Simulation summary

dissociative attachment process e + WOCl → O⁻ + WCl in the gas phase / ωB97M-V//ωB97X-D3(BJ) (remark: not checked against measurements) / thermodynamic threshold energy at 0 K 5.98 eV
antipolar Pbca ZrO2 co-doped with 6.25% La and 3.12% Ce on the cation sublattice and charge-compensated by 1.56% vacancies on the O sublattice, stress-free, Zr29La2CeO63 SQS supercell, one configuration / GGA-PBEsol (remark: not checked against measurements) / shortest lattice parameter of the pseudocubic cell 5.067 Å / intermediate pseudocubic lattice parameter 5.138 Å / longest pseudocubic axis 5.277 Å
tetragonal (P42/nmc) ZrO2 with Al on 3.12% of the cation sites, Y on 3.12% of the cation sites and compensating vacancies on 1.56% of the O sites, stress-free, one quasi-random Zr30AlYO63 cell / r²SCAN+rVV10 / effective coordination number of oxygen 3.3 / mean bond length around O 2.139 Å
amorphous mixed oxide of indium, gallium and zinc in the atomic proportions 4:2:3, O vacancy holding one H (charge 0; as H on metal; the missing O was bonded to 2 In and 1 Zn; nearest metals In at 1.8 Å, Zn at 2.0 Å, In at 2.2 Å, In at 3.5 Å and Ga at 3.5 Å) / r²SCAN (remark: not checked against measurements; a learned potential made the glass; it may ionize in a larger cell; this form is never the stable one in HSE06) / standard deviation σ of the entire In, Ga and H hyperfine pattern in ESR 279.0 mT / second-moment width √M2 of the full In, Ga and H ESR hyperfine envelope omitting the nucleus with the largest share of M2 132.7 mT / normalized participation ratio of the spin density (~170-atom cell) 0.053
gaseous SiMeF2, name: difluoro(methyl)silicon / ωB97M-V//ωB97X-D3(BJ) / Si 3p AO contribution to the excess-electron MO (optimized anion) 41 % / Si 3s AO contribution to the excess-electron MO (optimized anion) 28 % / F 2p AO contribution to the excess-electron MO (optimized anion) 10 % / C 2p AO contribution to the excess-electron MO (optimized anion) 9 % / proportion of the additional electron's orbital in the relaxed negative ion not described by the free atoms' occupied shells 6 % / RMS orbital radius of the additional electron in the relaxed negative ion 1.8 Å
SiCl3OH_ads → SiCl2OH_ads + Cl_ads step on the Ru/Si-terminated surface of CsCl-type RuSi(110) / rev-vdW-DF2 (remark: not checked against measurements) / energy change of the surface reaction, each species adsorbed on its own -0.84 eV
amorphous Al2O3 with 7.2 F per nm², surface Al atom (bonded to 4 O and F, and to O of the adsorbate; 1.7 Å below the adsorbate-free surface's top heavy atom) beside intact adsorbed acetic acid, coverage 0.90 per nm² / r²SCAN ΔSCF on r²SCAN+rVV10 geometries (remark: its lab check passed, but had no case like this; one small patch, and a learned potential made the glass; the surface is metastable, as it has a lower form; its calibration, in a metal, may not carry over) / Al 2p3/2 core ionization energy (relative to the vacuum level of the surface with no adsorbate, calibrated using one experimental peak) 81.89 eV
aqueous oxidation of the Si-Si bond of SiH2(OH)-Si(SiH3)2GeH3 (a cluster model of SiGe) by HO2⁻, 3 additional explicit water molecules, 1 M etchant, stepwise oxidation / ωB97M-V/C-PCM//B3LYP-D4 (remark: this method missed its lab check; the change with temperature is unreliable) / log₁₀(k_TST/s⁻¹) per bond (80 °C, [etchant] = 1 M) 9.2
amorphous mixed oxide of indium, gallium and zinc in the atomic proportions 3:1:2, O atom (bonded to 2 In and 2 Zn at 1.97 to 2.21 Å), defect-free quenched configuration #4 / r²SCAN (remark: such values missed their lab check; a learned potential made the glass) / ¹⁷O quadrupole coupling C_Q (eQV_zz/h) -1.99 MHz / electric-field-gradient (EFG) asymmetry η 0.29
slab model of the orthorhombic Pbcn Hf0.5Zr0.5O2 (101) surface (free-standing, 3 cation layers), bare slab with cations ordered in alternating Hf and Zr planes, Miller indices for a 4.9 × 5.7 × 5.2 Å cell / PBEsol on r²SCAN+rVV10 geometries (remark: not checked against measurements; the film left that phase as it relaxed, and what it became depends on the search) / surface excess energy per unit area relative to the parent crystal, averaged over both sides 1.196 J/m^2 / relative energy with the bulk monoclinic (P21/c) phase set to zero 1163.8 meV per cation / absolute value of the vacuum-level discontinuity across the film 0.06 eV
wurtzite Al0.67Sc0.33N containing 8.33 at.% boron relative to total cations, stress-free, Al28Sc16B4N48 SQS supercell, one configuration / r²SCAN+rVV10 / effective coordination number of aluminum 4.0 / mean bond length around Al 1.901 Å / effective coordination number of scandium 4.1 / mean bond length around Sc 2.088 Å / effective coordination number of boron 2.9 / mean bond length around B 1.508 Å
wurtzite AlN (P63mc), Li on Al's site next to interstitial H, charge 0, Cs but nearly C3v symmetry / HSE06 at r²SCAN's lattice / H-N bond distance at the defect site 1.014 Å / d(H···N) from the defect H to the closest acceptor it faces 2.513 Å / Li-H bond distance at the defect site 1.831 Å
gaseous AlBr3(C2H4)⁺, doublet, cation of: tribromo(ethylene)aluminium / ωB97X-D3(BJ) / minimum Al–Br distance between central atom and ligand 2.191 Å / longest Al–Br distance from the central atom to a ligand 2.317 Å / minimum Al–C distance between central atom and ligand 2.364 Å / longest Al–C distance from the central atom to a ligand 2.371 Å / minimum bond angle θ(Br–Al–Br) 77 deg / maximum Br-Al-Br angle 126 deg
reaction of the F⁻ anion with Si(OH)3–GeH3 (model compound for SiGe) that cleaves the Si–Ge linkage in water, with 3 extra explicit water molecules and 1 M etchant, via an associative route / r²SCAN-D4/SMD//B3LYP-D4 (remark: this method missed its lab check; ωB97M-V's barriers for Ge and SiGe are far above those from measured etch rates) / largest free energy barrier at 25 °C measured from the reactants or any preceding minimum 30.6 kJ mol⁻¹ / log₁₀(k_TST/s⁻¹) per bond (25 °C, [etchant] = 1 M) 7.4
clean (0001) surface of ruthenium, Ti atom (in Cl2Ti; bonded to 2 Cl, and to 4 Ru of the surface) of the adsorbed product of the step TiCl3* → TiCl2* + Cl* (earlier: TiCl4 dissociates at its bond to Cl), adsorbed at a surface density of 0.99 × 10¹⁴ per cm² / PBEsol ΔSCF on r²SCAN+rVV10 geometries (remark: its lab check passed, but had no case like this; its calibration, in a metal, may not carry over; the product may have lower forms; less sure for a transition metal in a compound) / binding energy Eb of the titanium 2p3/2 level with respect to the Fermi energy after calibration to one experimental line 454.23 eV
3C-silicon carbide, Nb substitutional on C / HSE (remark: a further charge may be stable) / maximum stable charge state 3 e / minimum stable charge state 0.00 e
cubic nickel monoaluminide (NiAl) (Pm-3m, No. 221), uniaxial tension along [111] superimposed on a constant hydrostatic tensile stress of 2 GPa, other stress components relaxed, stress and strain relative to the hydrostatic state / r²SCAN (remark: past the first instability in r2SCAN) / length of the most stretched Ni–Al bond at 27.5% tensile strain 3.171 Å / length of the most stretched Ni–Al bond at 30% tensile strain 3.233 Å
the gas-phase abstraction InCl3 + CH3 → InCl2 + CH3Cl / ωB97X-D3(BJ) / reaction entropy change ΔS at 298 K and a pressure of 1 bar 14.2 J/(mol K) / ZPE contribution to the enthalpy of reaction 17.9 kJ mol⁻¹
dissociative attachment process e + CO2 → O⁻ + CO in the gas phase / B2GP-PLYP-D3(BJ)//ωB97X-D3(BJ) (remark: not checked against measurements) / thermodynamic threshold energy at 0 K 4.11 eV
gaseous TiCl3(NMe2)⁺, doublet, cation of: trichloro(dimethylamido)titanium / ωB97X-D3(BJ) / Ti–Cl interatomic distance (central atom to ligand) 2.127 Å / interatomic distance d(Ti-N) 2.041 Å / minimum bond angle θ(Cl–Ti–Cl) 113 deg / maximum Cl-Ti-Cl angle 114 deg / smallest Cl–Ti–N bond angle 103 deg / θ_max(Cl–Ti–N) 107 deg
β-Si3N4(0001) with 6.0 NH2 and 6.0 NH per nm², C atom (in C3H7Cl2Si; bonded to 2 H, C and Si) of the adsorbed product of the step N-H* + Si(nPr)Cl3 → N-Si(nPr)Cl2* + HCl, coverage 0.67 per nm² / r²SCAN on r²SCAN+rVV10 geometries (remark: the product may have lower forms) / net Bader charge of the carbon atom in the ground state -0.72 e / Bader charge on core-ionised C, counting the hole's positive charge -1.41 e / gain in QTAIM electron population of the adsorbate due to the core hole (exaggerates the charge transfer) 0.11
gaseous Hf(NEtMe)2⁻, doublet, anion of: bis(ethylmethylamido)hafnium / ωB97X-D3(BJ) (remark: more diffuse functions might bind the anion more) / energy of zero-point vibrations 5.958 eV
amorphous mixed oxide of indium, gallium and zinc in the atomic proportions 2:2:1, O atom (bonded to 2 Ga and 1 Zn; 3.83 Å from the defect) at interstitial H (charge +1; as a hydroxyl; nearest metals Ga at 2.5 Å, Zn at 2.6 Å, In at 2.8 Å, In at 2.8 Å and In at 3.0 Å) / HSE06 on r²SCAN geometries (remark: such values missed their lab check; a learned potential made the glass) / ¹⁷O quadrupole coupling C_Q (eQV_zz/h) 4.17 MHz
gas-phase dissociation SnEt⁻ → Sn + C2H5⁻ / ωB97M-V//ωB97X-D3(BJ) (remark: not checked against measurements; an atom's spin-orbit lowering may be too small) / dissociation energy (T = 0 K) 3.16 eV
reduced-density amorphous InGaZnO4 (ρ = 5.53 g cm⁻³), Zn atom (bonded to 4 O; 3.45 Å from the defect) at interstitial H (charge -1; as H on metal; nearest metals In at 1.8 Å, In at 2.0 Å, In at 3.3 Å, Zn at 3.4 Å and Ga at 3.4 Å) / r²SCAN (remark: such values missed their lab check; a learned potential made the glass; usually not the lowest form at this charge; the sign means little, as η is near 1) / ⁶⁷Zn quadrupolar coupling constant C_Q 10.3 MHz / electric-field-gradient (EFG) asymmetry η 0.97
regular Si-O bond near the interface of HfO2/SiO2 on Si0.75Ge0.25(001) strained to Si, 0.5 Å into the amorphous SiO2 from interface 1, the upper (001) face of Si0.75Ge0.25 against SiO2, total charge 0, reaction: Si-O + NH3 → Si-NH2 + H-O / r²SCAN + transition-state theory with a kT/h prefactor (remark: one path at one site in one model; not checked against measurements) / log10 of the ZPE-corrected forward rate constant in s⁻¹ at 125 °C -24.8 / log10 of the ZPE-corrected forward rate constant in s⁻¹ at 400 °C -9.2
gas-phase dissociative electron attachment e⁻ + Si(CH2Ph)(OMe)3 → Si(OMe)3 + CH2Ph⁻ / PBE0-D3(BJ)//ωB97X-D3(BJ) (remark: not checked against measurements) / thermodynamic threshold energy at 0 K 2.64 eV
F⁺ elimination from TiF3(OH)⁺ in vacuum to yield TiF2(OH) / ωB97M-V//ωB97X-D3(BJ) (remark: not checked against measurements) / dissociation energy (T = 0 K) 10.96 eV
M-phase (P21/c) HfO2 (111) film with 5 layers of metal ions and vacuum on both sides, pristine surface / one-shot HSE06 on r²SCAN+rVV10 orbitals and geometries (remark: not checked against measurements) / surface energy γ (mean of both faces) 1.35 J/m^2 / relative energy with the bulk monoclinic (P21/c) phase set to zero 409.7 meV per cation
TiN (Fm-3m), in biaxial tension in (110), equal strains in the plane, free along its normal / r²SCAN (remark: run without spin, though a magnetic state lies lower at the highest stress; past the first instability in r2SCAN) / stiffness of the softest long-wavelength acoustic mode at 10% biaxial strain 54.7 GPa / stiffness of the softest long-wavelength acoustic mode at 12% biaxial strain 24.7 GPa / stiffness of the softest long-wavelength acoustic mode at 20% biaxial strain -80.5 GPa
single gas-phase pair of neutral Mn and Tl atoms, lowest electronic state obtained, classical binary collision, repulsive part of the potential only, energy in the centre-of-mass frame / scalar-relativistic CCSD(T) (remark: not checked against measurements) / transport cross-section σtr at E = 100 eV 4.87 Å² / transport cross-section σtr at E = 300 eV 2.97 Å²
an intermediate of the gas-phase ligand exchange MoO2Cl2 + BH3 → MoH(O)2Cl + BH2Cl, singlet, whose only reacting bonds are the old Mo-Cl and the new Mo-H, off the path / ωB97X-D3(BJ) / entropy relative to the separated reactants at 298 K and 1 bar -129.9 J/(mol K) / length of the additional O-B bond between the two reactants 1.36 Å / O-B MBO (additional reactant–reactant bond) 1.12 / net Hirshfeld charge on the first reactant moiety -0.08 e